Compound, Space group, Case, Method, Remark, Result
L21 MnCo₂Sn, -, "Ag replacing Mn (Ag_Mn), 25% Ag", HSE06, -, density of states within about 0.4 eV of the Fermi energy 0.376 states/eV per atom; spin polarisation near the Fermi level -46.48 %; total spin magnetic moment of the cell 26.87 Bohr magnetons; highest spin moment of any atom 4.147 Bohr magnetons
monoclinic RhAu₂Bi₄, #12, "neutral Rh-on-Au antisite defect (Rh_Au) (next to 2 Au and 6 Bi), 28-atom cell", HSE06, -, density of states within about 0.4 eV of the Fermi energy 0.395 states/eV per atom
orthorhombic PdNi₂B, #63, -, HSE06, doubtful: it relaxed to a cell whose proportions differ from the given one's by over 8%, density of states within about 0.4 eV of the Fermi energy 0.351 states/eV per atom
ZrWS3Se, Pm, -, LDA, -, density of states within about 0.4 eV of the Fermi energy 0.530 states/eV per atom
monoclinic Pb₂HgSnTeSe₃, #6, -, GGA-PBEsol, -, density of states within about 0.4 eV of the Fermi energy 0.220 states/eV per atom
hexagonal NbMo₃S₄Se₄, #187, "Sb replacing Mo (Sb_Mo) (next to 3 S and 3 Se), 16.7% Sb", LDA, -, density of states within about 0.4 eV of the Fermi energy 0.272 states/eV per atom
Ca6Pt2Au, P-31m, -, GGA-PBEsol, -, density of states within about 0.4 eV of the Fermi energy 0.517 states/eV per atom
Y6PAs5, C2/m, "Sr substituting for Y (site 1 of 2), 1 in 18", HSE06, -, density of states within about 0.4 eV of the Fermi energy 0.113 states/eV per atom
tetragonal BaMgAg, #139, "neutral Ag monovacancy (V_Ag), 30-atom cell", r²SCAN, -, density of states within about 0.4 eV of the Fermi energy 0.750 states/eV per atom
hexagonal HfTa₂AlC₂, #194, -, r²SCAN, -, density of states within about 0.4 eV of the Fermi energy 0.261 states/eV per atom
cubic CaMgScIn, #216, -, HSE06, -, density of states within about 0.4 eV of the Fermi energy 0.490 states/eV per atom
triclinic BaBiO₃, #2, -, vdW-DF2, -, density of states within about 0.4 eV of the Fermi energy 0.062 states/eV per atom